Simulation summary

formula  symmetry  system  theory  remark  result
trigonal Cd5 Te6 Zn1  P31m, #157  +2% biaxial strain parallel to (0001), zero out-of-plane strain  WC  -  theoretical energy gap 0.75 eV
hexagonal Co9 Mo1  P-6m2, #187  -0.8% (0001) biaxial strain  SevenNet-0 (machine-learned potential)  -  cell volume per atom 11.4 A^3/atom
monoclinic Fe1 Ni6 Os1  C2/m, #12  -  GGA-PBE  -  smallest first-neighbour distance of osmium 2.515 angstrom; d<sub>max</sub> from Os to its first coordination shell 2.540 angstrom
Mg2SnTiO6  P4mm  -  r²SCAN  doubtful: it includes the strain energy of another functional's geometry  E<sub>form</sub> -2.49 eV atom⁻¹